First-principles data

DFT-r2SCAN predicts that O_i in a melt-quenched a-InGaZnO<sub>4</sub> model, dT/dt = -270 K/ps during the quench (at a site where it rests at charge 0 as a peroxide ion, with O bonded to Ga at 1.84 Å, Zn at 2.01 Å, and O bonded to In at 2.13 Å, Fermi level at the conduction band minimum, against ½O2) (remark: a learned potential made the glass; not checked against measurements, and a related check on crystals missed; one site in one model) has a formation energy (charge 0) of 0.93 eV and a formation energy (charge -2) of -0.74 eV. ωB97M-V/SMD//B3LYP-D4 gives the aqueous cleavage of the B-O bond of BF2-OSi(OH)3 (a cluster model of borosilicate glass) by F⁻ (3 further explicit waters, etchant at 1 mol/L, associative path) (remark: this method missed its lab check; no saddle was found, so a constrained structure stands in for it; in ωB97M-V/SMD it lies below a neighboring minimum, so is no barrier from that side) a Gibbs energy of the first transition state relative to the separated reactants (B-O forms, 25 °C) of 9.7 kJ/mol. DFT-r2SCAN gives a Si–vacancy defect pair (Si<sub>In</sub>–V<sub>In</sub>) in zinc-blende indium phosphide (charge -2, Cs symmetry, local vibrational mode: the 5th highest of 6 found about its light atoms, in a phonon gap) (remark: its lab check passed, but had no case like this; further local modes may be missing) a harmonic wavenumber of 204 cm-1 and a harmonic wavenumber (³⁰Si in place of ²⁸Si at the defect's Si) of 202 cm-1. RPBE//rev-vdW-DF2 predicts that the reaction Mo(C6H6)(CO)3(g) + 3/2 H2O2(g) → Mo(s) + C6H6(g) + 3 CO2(g) + 3/2 H2(g) (remark: this method missed its lab check, putting depositions too far uphill) has an electronic reaction energy of -5.45 eV, a reaction free energy with each gas at 1 bar (200 °C) of -7.37 eV, a reaction free energy with each gas at 1 bar (300 °C) of -7.70 eV and a reaction free energy with each gas at 1 bar (400 °C) of -8.04 eV.